The (1-10) surface of Ca12Ga8Al3Si12AsN36 in P1 was studied in r2SCAN, where its surface energy γ equals 1.74 J/m².
The (131) surface of TlCO3 in Cmcm was studied in PBEsol (remark: perhaps lowered by a distortion), where its surface energy γ equals 0.01 J/m².
BaCu₂P₄(101) surface in Fddd, No. 70 was studied in r2SCAN, where its surface energy γ equals 0.61 J/m².
ZrGeSi(010) surface in Cmcm, No. 63 was studied in PBEsol, where its surface energy γ equals 1.86 J/m².